monoclinic CdHgS3Zn in Cc was studied in HSE06, where its crystal density equals 5.562 g/cm3, its mean NN distance equals 2.418 Å, its cell length a equals 12.18 Å, its length of lattice vector b equals 7.035 Å, its cell length c equals 6.617 Å and its ∠(a, c) of the conventional cell equals 90.06 degrees.